DFT results

compound & case & method & remark & integrated spin magnetization in the atom's Voronoi volume [electrons] \\
\hline
germanium (Ge) & vacancy–vacancy complex (VGe–VGe), at the measured lattice, charge -1, spin 1/2, about Cs symmetry, nucleus: Ge with 3 Ge at 2.48 to 2.50 Å, 3.42 Å from the atom with the most spin & PBEsol on HSE06 geometries & this charge is never the stable one; another electronic state than HSE06's; may be spin-contaminated & 0.009 \\